{"compound": "V4O3F9", "space_group": "P1, No. 1", "method": "r2SCAN+U shifted to the HSE06 gap", "RI at 589 nm (53° from the c axis)": 1.95, "589 nm refractive index along an indicatrix axis inclined at 32° to a": 2.09, "RI at 589 nm (37° from the c axis)": 2.18}
{"compound": "Ag3UI2F6", "space_group": "C2/m, No. 12", "method": "r2SCAN+U shifted to the HSE06 gap", "589 nm refractive index along an indicatrix axis inclined at 40° to a": 1.86, "refractive index for 589 nm light polarised parallel to the b-axis": 1.95, "RI at 589 nm (43° from the c axis)": 2.00}